Simulation summary

formula	symmetry	system	theory	remark	result
Ni3GeSi2	Pmm2, orthorhombic	-	DFT (PBEsol)	-	formation enthalpy -0.43 eV/atom
KSrGeO3F	P-6m2, hexagonal	-	DFT (PBEsol)	doubtful	directionally averaged hole effective mass (harmonic mean) 1.508 m_e
PbLaAlS4	P21/m, monoclinic	constrained to the BaLaAlS4 lattice	M11	-	theoretical band gap 7.85 eV
PbFI	-	sheet	r2SCAN meta-GGA	without LO-TO splitting	highest Γ-point phonon frequency 333 1/cm
C10H24Cu2N4O8	P-1	at 0.5 GPa	HSE06+D3(BJ)	not the ground state; doubtful	CBM effective mass 5.34 m_e
NaSbS2	C2/m	-1.5% biaxial strain in the (001) plane	PET-OMAD-S (machine-learned potential)	-	energy relative to the unstrained structure 3.224 meV/atom; mean in-plane normal stress in the tension-positive convention -1.548 GPa
Y8Pd	P-62m	-1.6% biaxial strain in the (0001) plane	DFT (PBEsol)	-	V/N 28.1 Å³ per atom
HfMo3S6Te2	P3m1	-	r2SCAN+D3(BJ)	-	calculated density 6.174 g/cm^3; average distance from each atom to its closest neighbor 2.495 Å; lattice parameter along the a axis 3.346 Å; unit cell dimension c 25.34 Å; ⟨d_NN⟩ (Hf site, 6-fold coordination) 2.505 Å
Mo4Rh8Co3Ni	Cm, monoclinic	-	MACE-MPA-0 (machine-learned potential)	-	V/N 13.6 Å³ per atom
Ni7GaAs2	I4/mmm, tetragonal	+1% (001) biaxial strain	r2SCAN meta-GGA	-	average DOS within approximately ±0.2 eV of the Fermi level 0.481 states/eV per atom; energy relative to the unstrained structure 1.405 meV/atom; mean in-plane normal stress in the tension-positive convention 1.365 GPa
CaSn2S3	P-3m1	-	r2SCANh+SOC	-	optical absorption threshold at 10 per micron 2.296 eV; reflectivity R(λ = 589 nm) 35.88 %; optical constant n at 589 nm 3.974; k (589 nm) 0.227; optical constant n at 193 nm 1.322; k (193 nm) 2.104
SrAuBi	P63/mmc, hexagonal	-	WC	-	B_0 48 GPa
FeIrCuZn	F-43m, cubic	-	PBEsol+SOC	-	net spin moment 0.78 μB/atom
Rb2SnSb2	Ibam, orthorhombic	-	DFT (PBEsol)	-	B_0 15 GPa
Y6ScBN8	P2/m, monoclinic	-	MACE-MPA-0 (machine-learned potential)	-	formation enthalpy -1.21 eV/atom
PtGe3SSe3	Cm, monoclinic	-	PET-OMat-S (machine-learned potential)	without LO-TO splitting	highest Γ-point phonon frequency 248 1/cm
Mn4N	Pm-3m	-0.8% uniaxial strain along [111]	PBEsol+DMFT	-	largest lasting magnetic moment of any d shell in the paramagnetic regime 2.983 Bohr magnetons; largest instantaneous d-electron local moment 3.346 Bohr magnetons
Bi3AsTe6	R3m, rhombohedral	-	SCAN+rVV10	doubtful: the gap is so narrow that the bands may be inverted	directionally averaged hole effective mass (harmonic mean) 0.109 m_e
CuAgSbO3	Pc, monoclinic	at a pressure of 10 GPa	r2SCAN50+SOC	-	theoretical band gap 5.56 eV
Cr3GaHfSe8	R3m, rhombohedral	two-up, one-down spin sequence	DFT (PBEsol)	-	net spin moment 0.23 μB/atom
CoZn3	I4/mmm	on the lattice of CoNi3	r2SCAN meta-GGA	-	net spin moment 0.27 μB/atom
Ta4Nb3	P6/mmm, hexagonal	-	DFT (PBEsol)	-	B_0 194 GPa
SbTiO3	R3m, rhombohedral	-	vdW-DF-cx	-	average DOS within approximately ±0.2 eV of the Fermi level 0.701 states/eV per atom; spin polarisation of the electronic states near the Fermi level 98.24 %; highest spin magnetic moment among all atomic sites 0.857 Bohr magnetons
SrAuO2	C2/m, monoclinic	-	DFT (PBEsol)	-	CBM effective mass 0.49 m_e
Mn2Rh3Ge	P-3m1	at 6 GPa	r2SCAN meta-GGA	-	net spin moment 1.51 μB/atom
BaGe3O4	P-62c	-	DFT (PBEsol)	-	V/N 16.6 Å³ per atom
CsMg3CdBi3	Pmm2, orthorhombic	-	DFT (PBEsol)	-	CBM effective mass 0.06 m_e
Pb2Se3	R-3m, rhombohedral	constrained to the Sn2Se3 lattice	r2SCAN+rVV10	-	average DOS within approximately ±0.2 eV of the Fermi level 0.473 states/eV per atom
CoSn2	I4/mcm, tetragonal	-	r2SCAN meta-GGA	-	formation enthalpy 0.10 eV/atom
C4H4I2HgN2	C2/c, monoclinic	-	r2SCAN+D3(BJ)	doubtful	CBM effective mass 0.68 m_e
ordered VS0.5Se1.5	Pmm2, orthorhombic	-	PET-OMat-S (machine-learned potential)	doubtful: it includes the strain energy of another functional's geometry	formation enthalpy -0.74 eV/atom
MgMoN2	P63/mmc	+1.5% biaxial strain in the (0001) plane	DFT (PBEsol)	-	lowest Γ-point phonon frequency excluding acoustic modes (imaginary reported as negative) 118.4 1/cm; relative permittivity ε_r (electronic contribution, averaged over directions) 11.91; long-wavelength refractive index n_∞ averaged over polarisation directions 3.450